bare Ta(110), ordered monolayer of the carboxylic acid C7H5F9O2 (R-COOH → RCOO* + ½ H2, R = 1H,1H,2H,2H-perfluorohexyl), 2.61 molecules per nm², 1 per cell by rev-vdW-DF2 (remark: not checked against measurements; a carboxylate has bent over, and binds through its carbon too) → reaction energy per molecule (from the uncoated surface and the gas, negative if favourable) -3.85 eV, reaction energy per area (from the uncoated surface and the gas, negative if favourable) -10.0 eV/nm²
monoclinic hafnium dioxide [#14], Ca(Hf)–F(O), charge 0, spin 1/2, on the O site with 3 Hf at a mean 2.08 Å, about C1 symmetry, nucleus: Ca with 1 F at 2.23 Å and 6 O at 2.25 to 2.38 Å, part of the defect, 2.35 Å from the atom with the most spin by DFT-HSE06 (remark: this charge is never the stable one; the isotropic part lacks core polarization) → isotropic ⁴³Ca hyperfine coupling a -10.7 MHz, axial ⁴³Ca hyperfine coupling b (A∥ = a + 2b) -2.56 MHz
Si(111) with one H bonded to every outermost Si atom, etch step (*Si)GeBr3 + H(g) → *Si• + GeHBr3(g) (H• breaking the last Ge-Si back bond, from the Ge side), surface unit cell of 1.15 nm² by rev-vdW-DF2//r²SCAN+rVV10 (remark: r2SCAN+rVV10 missed its lab check on barriers; semilocal DFT tends to lower or remove radicals' barriers) → activation barrier (from an intermediate) 0.23 eV, transition-state energy (relative to the separated reactants) 0.08 eV
TiB2 [P6/mmm], Ir migration by the vacancy mechanism, on Ti's site, paired with a vacancy of Ti by DFT-r2SCAN → Bader charge of Ir (at the transition state) -0.32 e, magnetic moment of Ir (at the transition state) 0 μB, relaxation volume (at the transition state) 5.1 Å³, shortest Ir-B distance (at the transition state) 2.25 Å, shortest Ir-Ti distance (at the transition state) 2.63 Å
anatase titania, Cu(Ti) center, total spin moment of 5 μB in the +2 charge state and 4 μB in the +1 charge state by DD-r²SCAN (remark: the same atoms are lower as another defect; such values missed their lab check) → effective phonon energy (charge +2, along the +2/+1 configuration coordinate) 35 meV, relaxation energy (charge +1, from the geometry of charge +2) 1.08 eV, Huang Rhys factor (charge +1, from the geometry of charge +2) 25, effective phonon energy (charge +1, along the +2/+1 configuration coordinate) 37 meV, emission width at 0 K (electron capture at charge +2) 0.51 eV
AlH2(CH3)(a) → AlH2(a) + CH3(a), RuAl(110), Al/Ru termination by RPBE//rev-vdW-DF2 (remark: a bond is so stretched that an adsorbate may be little more than its pieces; the barrier may be far too high, as the path may not begin at the reactant's lowest pose; no saddle, as the path falls straight to the products) → energy of the proposed path's top above the adsorbed reactant 1.38 eV
zirconium boride [#191], interstitial Os diffusion by RPBE on r²SCAN geometries (remark: not checked against measurements) → migration barrier (within the (001) plane) 3.16 eV, upper bound on the migration barrier (in all three dimensions) 3.67 eV, energy of the true interstitial above the lowest form, where it takes a host atom's site 2.64 eV, migration barrier as a true interstitial, never resting on a host atom's site 0.76 eV
the Si vacancy on Mo/Si-terminated C11b MoSi2(103), ideal cut by DFT-PBEsol (remark: the same calculation in r2SCAN missed its lab check on pure metals' adatoms; this ideal face wouldn't be stable in equilibrium) → migration barrier (along [010]) 1.09 eV, migration barrier (across [010]) 1.95 eV